Calculated properties

## BaPdSeS in P21/m
AM05 results
enthalpy of mixing ΔH_mix from the Cmcm end members BaPdS₂ and BaPdSe₂: 3.767 meV/atom